Calculated properties

MnFeCo<sub>2</sub> (Imm2, orthorhombic) by PET-OMat-S (machine-learned potential) => volume 12 Å³ per atom